Calculated properties

Calculations on SrIrP(100) surface (space group P2_13, no. 198) (terminated by P over Sr) with r2SCAN yield a work function of 3.34 eV.